{"compound": "Si11C", "space_group": "P-4m2, tetragonal", "system": "C_i^{0}, 48-atom supercell", "method": "vdW-DF3-opt2", "density of states within about 0.4 eV of the Fermi energy [states/eV per atom]": 0.127}
{"compound": "Sn5SiGe4", "space_group": "Cm, monoclinic", "method": "GFN1-xTB (tight binding)", "V/N [Å3/atom]": 28}
{"compound": "(100)-oriented BeZn3Se4 surface", "space_group": "I-42m, tetragonal", "system": "8.3 Å thin film", "method": "HSEsol", "calculated bandgap energy [eV]": 1.7}
{"compound": "Sr3CoRh2Ir3Ge6", "space_group": "F222, orthorhombic", "method": "DFT-r2SCAN", "V/N [Å3/atom]": 19}